Simulation summary

With rev-vdW-DF2, we obtain for the decomposition of adsorbed Mo(NH)(CO)4 to adsorbed Mo(CO)4 and NH over the Mo/N-terminated (001) surface of β-Mo2N a Mo-N bond length in the transition state (breaking bond) of 2.83 Å, a magnitude of the imaginary frequency at the transition state in the rigid-slab approximation of 236 cm⁻¹, a net adsorbate charge at the transition state from Bader analysis of -2.76 e and a ZPE(TS) − ZPE(reactant state) of -0.06 eV.
Calculations on the reaction Mo((CH3)3CN)2(N(CH3)2)* → Mo((CH3)3CN)(N(CH3)2)* + (CH3)3CN* on Mo(321) with rev-vdW-DF2 yield a Mo-N bond length in the transition state (breaking bond) of 3.24 Å, a magnitude of the imaginary frequency at the transition state in the rigid-slab approximation of 71 cm⁻¹, a net adsorbate charge at the transition state from Bader analysis of -1.81 e and a ZPE(TS) − ZPE(reactant state) of -0.03 eV.